Crystal  Symmetry  System  Theory  Remark  Result
CsRbSe  #129  -  DFT-PBEsol  -  orientationally averaged effective hole mass (harmonic average) 1.333 m_e; arithmetic mean of the Voigt and Reuss shear moduli 5.90 GPa; Young's modulus (Voigt–Reuss–Hill average) 15.53 GPa; elastic stiffness coefficient c11 23.14 GPa; elastic stiffness coefficient c12 5.41 GPa
BaCa2PSb  P4mm  -  PET-MAD-S 1.6 (machine-learned potential)  without LO-TO splitting  highest-frequency Γ mode without LO–TO splitting 316 cm-1
MoN  P63/mmc  -  HISS  -  DOS within ~0.2 eV of EF 0.246 states/eV per atom
AgAl3As2Te2  #115  -  DFT (LDA)  -  atomic volume 25.6 Å³ per atom
Al2As7Ga2In3  #119  -  DFT-PBEsol  -  heat of formation -0.28 eV atom⁻¹
CoFe2Ga  #216  -  PET-OMat-S (machine-learned potential)  without LO-TO splitting  highest-frequency Γ mode without LO–TO splitting 263 cm-1
AsInS4  #82  -  PET-OMat-S (machine-learned potential)  -  lowest zone-center optical phonon frequency (negative if imaginary) 56.33 cm-1
Bi3S6Sc  #148  -  SevenNet-l3i5 (machine-learned potential)  -  atomic volume 26.7 Å³ per atom
Nb6PdTa  #200  -  hybrid DFT (HSE06)  -  bulk modulus K 195 GPa
PbSn3Te4  #221  -  rVV10+SOC  -  alloy formation enthalpy from the Fm-3m parent compounds PbTe and SnTe 1.461 meV/atom
AlGaNP  #26  -  SCAN+rVV10  -  electron effective mass m* 0.28 m_e
Ta5Zn  #189  -  hybrid DFT (HSE06)  -  lowest zone-center optical phonon frequency (negative if imaginary) -50.76 cm-1
O3SnTi  #11  ε_biax = +2.4% in the (010) plane  r²SCAN+rVV10  -  unit-cell edge length a 6.299 Å; b 3.618 Å; unit-cell parameter c 6.861 Å; theoretical density 4.893 g/cc; mean nearest-neighbour distance 1.888 Å; shortest bond length from Sn to its first coordination sphere 2.105 Å
AsCsSr  #129  -  DFT (r2SCAN)  -  lowest zone-center optical phonon frequency (negative if imaginary) 30.92 cm-1
MoAs2 (molybdenum diarsenide)  #187  -  hybrid DFT (HSE06)  -  lowest zone-center optical phonon frequency (negative if imaginary) 185.0 cm-1
Cd3Te4Zn  #160  -  hybrid DFT (HSE06)  -  calculated band-gap energy 1.54 eV